Calculated properties

compound, system, functional, remark, "core-level Mo 3d5/2 binding energy (from the Fermi level, calibrated to one measured line) [eV]", core-level Mo 3d5/2 binding-energy shift (relative to the substrate's own line) [eV]
pristine Mo(110), "surface Mo atom (bonded to 10 Mo, and to P of the adsorbate; 0.1 Å above the adsorbate-free surface's top heavy atom) beside reacted PH3 (split into P (on Mo) and 3 × H (on Mo)), areal coverage of 0.89 per square nanometer", PBEsol ΔSCF on r²SCAN+rVV10 geometries, "its lab check passed, but had no case like this; other products may be lower", 227.77, -0.12